Computed values

With r2SCAN meta-GGA, we obtain for a Si dangling bond (backed by two Si and one Ge, a centre of the Pb family) near the interface of SiO2/Si0.75Ge0.25(001) strained to Si (0.9 Å into the Si0.75Ge0.25 from interface 1, total charge +1, reaction: Si-H → bare Si + H in a nearby bond) (remark: one path at one site in one model; the products have a lower arrangement; the same calculation in HSE06 missed its lab check) an energy of the final state relative to the neutral passivated site alone and a hole at the valence edge of Si0.75Ge0.25 of 2.13 eV.